DFT results

compound & space group & functional & result \\
\hline
Zr4Co2Zn5 & P2/m & DFT-r2SCAN & elastic stiffness C11 169 GPa; elastic stiffness C12 75.9 GPa; elastic stiffness C13 80.2 GPa; elastic stiffness C22 128 GPa; elastic stiffness C23 87.5 GPa; elastic stiffness C33 176 GPa \\
C$_{9}$H$_{14}$Cl$_{4}$ & P$\bar{1}$ & r2SCAN+rVV10 & occupation n_2p per C atom 3.1; occupation n_1s per H atom 0.7; barycentre of the filled part of the H 1s band referenced to the valence band edge E$_{v}$ -3.80 eV; occupation n_3p per Cl atom 5.1; barycentre of the filled part of the Cl 3p band referenced to the valence band edge E$_{v}$ -1.87 eV \\